YScIrNi (space group F-43m) / SCAN / average DOS within approximately ±0.2 eV of the Fermi level: 0.524 states/eV per atom / average v$_{F}$: 6.036 10⁵ m/s
NbVW (space group P-3m1) / PET-MAD-S 1.6 (machine-learned potential) / shear modulus (VRH average): 46.29 GPa / Young's modulus (Voigt–Reuss–Hill average): 127.1 GPa / elastic constant C$_{11}$: 231.9 GPa / elastic constant C$_{12}$: 141.2 GPa / elastic constant C$_{13}$: 134.0 GPa / elastic constant C$_{33}$: 222.6 GPa
monoclinic Al$_{2}$ZnSnN$_{4}$ (space group Pm) / RPA@r²SCAN (remark: doubtful: it includes the strain energy of another functional's geometry) / E$_{form}$: -0.8 eV atom⁻¹
TaAgCu2 (space group P4/mmm) / GGA-PBEsol / average DOS within approximately ±0.2 eV of the Fermi level: 0.641 states/eV per atom / average v$_{F}$: 4.959 10⁵ m/s / shear modulus (VRH average): 46.62 GPa / Young's modulus (Voigt–Reuss–Hill average): 127.6 GPa / elastic constant C$_{11}$: 222.9 GPa / elastic constant C$_{12}$: 123.5 GPa
orthorhombic LaGa$_{3}$ (space group Pmmn) / GGA-PBEsol / E$_{form}$: -0.6 eV atom⁻¹
Ti2Ta5Mo (space group I4/mmm) / PET-OMAD-S (machine-learned potential) / E$_{form}$: 0.0 eV atom⁻¹
LaNi2As2 (space group I4/mmm), +1.5% biaxial strain in the (001) plane, other dimensions held / r²SCAN / min. optical phonon freq. at Γ (imag. as negative): -37.95 cm⁻¹
Cd2HfO4 (space group C2/m), +2.25% biaxial strain in the (001) plane / r²SCAN / min. optical phonon freq. at Γ (imag. as negative): 54.55 cm⁻¹
rhombohedral Nb$_{2}$Ni$_{3}$Co (space group R-3m) / MACE-MPA-0 (machine-learned potential) / bulk modulus K: 220 GPa
hexagonal La$_{2}$Pd$_{2}$SiAs (space group P-6m2), pressure: 2 GPa / HSE (remark: without LO-TO splitting) / highest-frequency Γ mode without LO–TO splitting: 287 cm⁻¹
Ti2Bi5O12 (space group C2/m) / GGA-PBEsol / min. optical phonon freq. at Γ (imag. as negative): 30.10 cm⁻¹
Y2SiMoO8 (space group I-4), +1.2% biaxial strain in the (001) plane / r²SCAN+D3(BJ)-ATM / strain energy E$_{s}$: 3.454 meV atom⁻¹ / average in-plane stress (tensile positive): 3.924 GPa
orthorhombic La$_{2}$NiZn (space group Amm2) / AM05 / average DOS within approximately ±0.2 eV of the Fermi level: 1.095 states/eV per atom / average v$_{F}$: 2.404 10⁵ m/s
tetragonal Zr$_{2}$Ir$_{2}$BiSb (space group P-4m2) / LDA (remark: without LO-TO splitting) / highest-frequency Γ mode without LO–TO splitting: 230 cm⁻¹
Na2LaBiTeS3 (space group Pm) / r²SCAN / volume per atom: 27 Å3/atom
PbZn3TeSSe2 (space group Cm) / PBEsol+D3 / E$_{form}$: -0.5 eV atom⁻¹
tetragonal Zr$_{2}$InAl (space group P4/mmm) / HISS / bulk modulus K: 107 GPa
FrYSe2 (space group R-3m) / HSE (remark: without LO-TO splitting) / highest-frequency Γ mode without LO–TO splitting: 203 cm⁻¹
cubic CaZn (space group Pm-3m) / GGA-PBEsol / average DOS within approximately ±0.4 eV of the Fermi level: 0.666 states/eV per atom / maximum zone-centre vibrational frequency of the computational cell: 182.6 cm⁻¹
cubic ZrZn$_{2}$Ga (space group Fm-3m) / rev-vdW-DF2 / average DOS within approximately ±0.2 eV of the Fermi level: 0.597 states/eV per atom / average v$_{F}$: 6.136 10⁵ m/s
cubic Nb$_{3}$Ni (space group Pm-3n) / PET-OMat-S (machine-learned potential) (remark: without LO-TO splitting) / highest-frequency Γ mode without LO–TO splitting: 294 cm⁻¹
tetragonal MnFe$_{2}$ZnN (space group P4/mmm), (110) in-plane biaxial strain of +1% / GGA-PBEsol / min. optical phonon freq. at Γ (imag. as negative): 159.3 cm⁻¹
cubic ZrCu$_{2}$Ga (space group Fm-3m), under uniaxial strain of -2.25% in the [111] direction / r²SCAN (remark: without LO-TO splitting) / highest-frequency Γ mode without LO–TO splitting: 223 cm⁻¹
BeCd2ZnS4 (space group R3m), +1.2% uniaxial strain along [11-20] / r²SCAN / computed direct gap E$_{g}$,dir: 2.010 eV